compound; symmetry; case; method; calculated widest DOS gap near the Fermi level EF [eV]; calculated energy gap between occupied and unoccupied states [eV]; experiment
triclinic cadmium zinc telluride (Cd2ZnTe3); P1; Al incorporated on the Zn sublattice (Al(Zn)) (site 2 of 2), 1-in-4 replacement; LDA; 0.439; 0.000; -
zinc-blende CdTe; F-43m; -; HSE06; 1.529; 1.529; band gap = 1.5 eV (zinc blende)